Calculated properties

- the gas-phase protolysis ScBr3 + CH3CH(CH3)OH → Sc(CH3CH(CH3)O)Br2 + HBr: collision-limit rate theory on ωB97M-V//ωB97X-D3(BJ) (remark: this method missed its lab check on rates; no saddle was found, and the real rate may be far lower; the pair may be trapped as a complex) log10 of an upper bound on the rate constant in cm³ molecule⁻¹ s⁻¹ (100 °C, high-pressure limit) -10.5, log10 of an upper bound on the rate constant in cm³ molecule⁻¹ s⁻¹ (200 °C, high-pressure limit) -10.4, log10 of an upper bound on the rate constant in cm³ molecule⁻¹ s⁻¹ (300 °C, high-pressure limit) -10.4, log10 of an upper bound on the rate constant in cm³ molecule⁻¹ s⁻¹ (400 °C, high-pressure limit) -10.3
- Sn(CH3O)Cl + CH3OH → Sn(CH3O)2 + HCl (gas-phase protonolysis): collision-limit rate theory on PW6B95-D3(BJ)//ωB97X-D3(BJ) (remark: the same calculation in ωB97M-V missed its lab check on rates; no saddle was found, and the real rate may be far lower) log10 of an upper bound on the rate constant in cm³ molecule⁻¹ s⁻¹ (100 °C, high-pressure limit) -20.3, log10 of an upper bound on the rate constant in cm³ molecule⁻¹ s⁻¹ (200 °C, high-pressure limit) -18.2, log10 of an upper bound on the rate constant in cm³ molecule⁻¹ s⁻¹ (300 °C, high-pressure limit) -16.8, log10 of an upper bound on the rate constant in cm³ molecule⁻¹ s⁻¹ (400 °C, high-pressure limit) -15.8
- metathesis reaction TiH2I2 + BH3 → TiH3I + BH2I in the gas phase: collision-limit rate theory on r2SCAN-D4//ωB97X-D3(BJ) (remark: not checked against measurements; no saddle was found, and the real rate may be far lower; the pair may be trapped as a complex) log10 of an upper bound on the rate constant in cm³ molecule⁻¹ s⁻¹ (100 °C, high-pressure limit) -26.8, log10 of an upper bound on the rate constant in cm³ molecule⁻¹ s⁻¹ (200 °C, high-pressure limit) -22.9, log10 of an upper bound on the rate constant in cm³ molecule⁻¹ s⁻¹ (300 °C, high-pressure limit) -20.4, log10 of an upper bound on the rate constant in cm³ molecule⁻¹ s⁻¹ (400 °C, high-pressure limit) -18.6
- formation of RhH2(SiHCl2)(PF3)3 from RhH(PF3)3 and SiH2Cl2 by gas-phase oxidative addition: collision-limit rate theory on PW6B95-D3(BJ)//ωB97X-D3(BJ) (remark: the same calculation in ωB97M-V missed its lab check on rates; no saddle was found, and the real rate may be far lower; may be far slower at low pressure) log10 of an upper bound on the rate constant in cm³ molecule⁻¹ s⁻¹ (100 °C, high-pressure limit) -9.6, log10 of an upper bound on the rate constant in cm³ molecule⁻¹ s⁻¹ (200 °C, high-pressure limit) -9.6, log10 of an upper bound on the rate constant in cm³ molecule⁻¹ s⁻¹ (300 °C, high-pressure limit) -9.5, log10 of an upper bound on the rate constant in cm³ molecule⁻¹ s⁻¹ (400 °C, high-pressure limit) -9.7
- the gas-phase abstraction SiH3N(CH3)2 + Br → SiH2N(CH3)2 + HBr: collision-limit rate theory on CCSD(T)//ωB97X-D3(BJ) (remark: this method's rates of abstraction were about tenfold off measurements; no saddle was found, and the real rate may be far lower) log10 of an upper bound on the rate constant in cm³ molecule⁻¹ s⁻¹ (100 °C, high-pressure limit) -9.7, log10 of an upper bound on the rate constant in cm³ molecule⁻¹ s⁻¹ (200 °C, high-pressure limit) -9.5, log10 of an upper bound on the rate constant in cm³ molecule⁻¹ s⁻¹ (300 °C, high-pressure limit) -9.5, log10 of an upper bound on the rate constant in cm³ molecule⁻¹ s⁻¹ (400 °C, high-pressure limit) -9.4
- gas-phase oxidative addition Ru(dmbd)(CO)2 + GeH4 → RuH(GeH3)(dmbd)(CO)2, dmbd: 2,3-dimethylbutadiene: collision theory for hard spheres 5 Å across (remark: not checked against measurements; no saddle was found, and the real rate may be far lower; may be far slower at low pressure) log10 of an upper bound on the rate constant in cm³ molecule⁻¹ s⁻¹ (100 °C, high-pressure limit) -9.5, log10 of an upper bound on the rate constant in cm³ molecule⁻¹ s⁻¹ (200 °C, high-pressure limit) -9.5, log10 of an upper bound on the rate constant in cm³ molecule⁻¹ s⁻¹ (300 °C, high-pressure limit) -9.4, log10 of an upper bound on the rate constant in cm³ molecule⁻¹ s⁻¹ (400 °C, high-pressure limit) -9.4
- the gas-phase protolysis Rh(acac)(cod) + H2O2 → Rh(OOH)(cod) + Hacac, Hacac: acetylacetone (enol), acac: acetylacetonate, cod: 1,5-cyclooctadiene: collision-limit rate theory on PW6B95-D3(BJ)//ωB97X-D3(BJ) (remark: the same calculation in ωB97M-V missed its lab check on rates; no saddle was found, and the real rate may be far lower; a second search found a slower path, over a saddle) log10 of an upper bound on the rate constant in cm³ molecule⁻¹ s⁻¹ (100 °C, high-pressure limit) -21.1, log10 of an upper bound on the rate constant in cm³ molecule⁻¹ s⁻¹ (200 °C, high-pressure limit) -18.3, log10 of an upper bound on the rate constant in cm³ molecule⁻¹ s⁻¹ (300 °C, high-pressure limit) -16.4, log10 of an upper bound on the rate constant in cm³ molecule⁻¹ s⁻¹ (400 °C, high-pressure limit) -15.1
- metathesis reaction YCl3 + AlH(CH3)2 → YHCl2 + Al(CH3)2Cl in the gas phase: collision-limit rate theory on CCSD(T)//ωB97X-D3(BJ) (remark: not checked against measurements; no saddle was found, and the real rate may be far lower; the pair may be trapped as a complex) log10 of an upper bound on the rate constant in cm³ molecule⁻¹ s⁻¹ (100 °C, high-pressure limit) -17.4, log10 of an upper bound on the rate constant in cm³ molecule⁻¹ s⁻¹ (200 °C, high-pressure limit) -15.5, log10 of an upper bound on the rate constant in cm³ molecule⁻¹ s⁻¹ (300 °C, high-pressure limit) -14.2, log10 of an upper bound on the rate constant in cm³ molecule⁻¹ s⁻¹ (400 °C, high-pressure limit) -13.3
- insertion reaction TaCl5 + SiHCl → Ta(SiHCl2)Cl4 in the gas phase: collision theory for hard spheres 5 Å across (remark: not checked against measurements; no saddle was found, and the real rate may be far lower; may be far slower at low pressure) log10 of an upper bound on the rate constant in cm³ molecule⁻¹ s⁻¹ (100 °C, high-pressure limit) -9.5, log10 of an upper bound on the rate constant in cm³ molecule⁻¹ s⁻¹ (200 °C, high-pressure limit) -9.5, log10 of an upper bound on the rate constant in cm³ molecule⁻¹ s⁻¹ (300 °C, high-pressure limit) -9.4, log10 of an upper bound on the rate constant in cm³ molecule⁻¹ s⁻¹ (400 °C, high-pressure limit) -9.4
- vapor-phase protonolysis of Rh(Me-amd)(CO)2 with HBr, releasing N,N'-dimethylacetamidine (HMe-amd) and leaving RhBr(CO)2, HMe-amd: N,N'-dimethylacetamidine, Me-amd: N,N'-dimethylacetamidinate: collision-limit rate theory on r2SCAN-D4//ωB97X-D3(BJ) (remark: the same calculation in ωB97M-V missed its lab check on rates; no saddle was found, and the real rate may be far lower; the pair may be trapped as a complex) log10 of an upper bound on the rate constant in cm³ molecule⁻¹ s⁻¹ (100 °C, high-pressure limit) -11.9, log10 of an upper bound on the rate constant in cm³ molecule⁻¹ s⁻¹ (200 °C, high-pressure limit) -10.7, log10 of an upper bound on the rate constant in cm³ molecule⁻¹ s⁻¹ (300 °C, high-pressure limit) -10.0, log10 of an upper bound on the rate constant in cm³ molecule⁻¹ s⁻¹ (400 °C, high-pressure limit) -9.7
- gas-phase ligand exchange CuI + Al(N(CH3)2)3 → Cu(N(CH3)2) + Al(N(CH3)2)2I: collision-limit rate theory on PW6B95-D3(BJ)//ωB97X-D3(BJ) (remark: not checked against measurements; no saddle was found, and the real rate may be far lower; the pair may be trapped as a complex) log10 of an upper bound on the rate constant in cm³ molecule⁻¹ s⁻¹ (100 °C, high-pressure limit) -25.0, log10 of an upper bound on the rate constant in cm³ molecule⁻¹ s⁻¹ (200 °C, high-pressure limit) -21.3, log10 of an upper bound on the rate constant in cm³ molecule⁻¹ s⁻¹ (300 °C, high-pressure limit) -18.9, log10 of an upper bound on the rate constant in cm³ molecule⁻¹ s⁻¹ (400 °C, high-pressure limit) -17.2
- gas-phase protolysis Rh(hfac)(CO)2 + HN(CH3)2 → Rh(N(CH3)2)(CO)2 + Hhfac, Hhfac: hexafluoroacetylacetone (enol), hfac: hexafluoroacetylacetonate: collision-limit rate theory on PBE0-D3(BJ)//ωB97X-D3(BJ) (remark: the same calculation in ωB97M-V missed its lab check on rates; no saddle was found, and the real rate may be far lower) log10 of an upper bound on the rate constant in cm³ molecule⁻¹ s⁻¹ (100 °C, high-pressure limit) -27.6, log10 of an upper bound on the rate constant in cm³ molecule⁻¹ s⁻¹ (200 °C, high-pressure limit) -23.4, log10 of an upper bound on the rate constant in cm³ molecule⁻¹ s⁻¹ (300 °C, high-pressure limit) -20.7, log10 of an upper bound on the rate constant in cm³ molecule⁻¹ s⁻¹ (400 °C, high-pressure limit) -18.8
- protonolysis channel of the gas-phase HfF4 + (CH3)3CNH2 reaction leading to Hf((CH3)3CNH)F3 + HF: collision-limit rate theory on ωB97M-V//ωB97X-D3(BJ) (remark: this method missed its lab check on rates; no saddle was found, and the real rate may be far lower) log10 of an upper bound on the rate constant in cm³ molecule⁻¹ s⁻¹ (100 °C, high-pressure limit) -23.7, log10 of an upper bound on the rate constant in cm³ molecule⁻¹ s⁻¹ (200 °C, high-pressure limit) -20.9, log10 of an upper bound on the rate constant in cm³ molecule⁻¹ s⁻¹ (300 °C, high-pressure limit) -19.0, log10 of an upper bound on the rate constant in cm³ molecule⁻¹ s⁻¹ (400 °C, high-pressure limit) -17.7
- the gas-phase abstraction Al(CH3CH(CH3)O)(CH3)2 + Br → Al(CH3C(CH3)O)(CH3)2 + HBr: collision-limit rate theory on PW6B95-D3(BJ)//ωB97X-D3(BJ) (remark: no saddle was found, and the real rate may be far lower; the pair may be trapped as a complex) log10 of an upper bound on the rate constant in cm³ molecule⁻¹ s⁻¹ (100 °C, high-pressure limit) -10.1, log10 of an upper bound on the rate constant in cm³ molecule⁻¹ s⁻¹ (200 °C, high-pressure limit) -9.7, log10 of an upper bound on the rate constant in cm³ molecule⁻¹ s⁻¹ (300 °C, high-pressure limit) -9.6, log10 of an upper bound on the rate constant in cm³ molecule⁻¹ s⁻¹ (400 °C, high-pressure limit) -9.5
- metathesis reaction CuI + Al(CH3)2Cl → CuCl + Al(CH3)2I in the gas phase: collision-limit rate theory on PW6B95-D3(BJ)//ωB97X-D3(BJ) (remark: not checked against measurements; no saddle was found, and the real rate may be far lower; the pair may be trapped as a complex) log10 of an upper bound on the rate constant in cm³ molecule⁻¹ s⁻¹ (100 °C, high-pressure limit) -17.7, log10 of an upper bound on the rate constant in cm³ molecule⁻¹ s⁻¹ (200 °C, high-pressure limit) -15.9, log10 of an upper bound on the rate constant in cm³ molecule⁻¹ s⁻¹ (300 °C, high-pressure limit) -14.8, log10 of an upper bound on the rate constant in cm³ molecule⁻¹ s⁻¹ (400 °C, high-pressure limit) -13.9